## TiPtTe4 (space group P2/m), at 4 GPa
PBE+D3(BJ) results
maximum first-shell bond length around tellurium: 2.748 Å
ΔV/V: -6.362 %

## orthorhombic InSbTe3 (space group Immm), pressurized to 6 GPa
GGA-PBE results
maximum first-shell bond length around tellurium: 3.190 Å
ΔV/V: -10.16 %

## monoclinic Pb5Se3Te2 (space group C2/m), (0001)-plane biaxial strain: -2.4%
r²SCAN results
maximum first-shell bond length around tellurium: 3.221 Å
strain perpendicular to the (0001) plane: 2.491 %

## Mo4S4SeTe3 (space group Cm), -1.6% biaxial strain in the (100) plane
PBE+D3(BJ) results
maximum first-shell bond length around tellurium: 2.711 Å
strain perpendicular to the (100) plane: 0.697 %